The Cl-H pair (Cl on Mo's site and interstitial H) in Mo (Im-3m) (108-site supercell) was studied in DFT-r2SCAN, where its Cl-H distance (in the most stable configuration found) equals 2.20 Å.
Within ωB97X-D3(BJ), the gas-phase oxidative addition IrCp + HCl → IrHCpCl is found to have a Cl-H distance (broken bond, in the product) of 2.70 Å, a Cl-H Mayer bond order (broken bond, in the product) of 0.00, a Ir-Cl distance (new bond in the product) of 2.26 Å, a Ir-Cl Mayer bond order (new bond in the product) of 0.93, a Ir-H distance (new bond in the product) of 1.60 Å and a Ir-H Mayer bond order (new bond in the product) of 0.93.
the reactant complex of the gas-phase oxidative addition Rh(hfac)(CO) + HCl → RhH(hfac)Cl(CO) (singlet; hfac: hexafluoroacetylacetonate) was studied in ωB97X-D3(BJ), where its Cl-H distance (bond that the reaction breaks) equals 1.29 Å, its Cl-H Mayer bond order (bond that the reaction breaks) equals 0.93, its Rh-Cl distance (bond that the reaction forms) equals 2.38 Å, its Rh-Cl Mayer bond order (bond that the reaction forms) equals 0.48, its Rh-H distance (bond that the reaction forms) equals 2.77 Å and its Rh-H Mayer bond order (bond that the reaction forms) equals 0.00.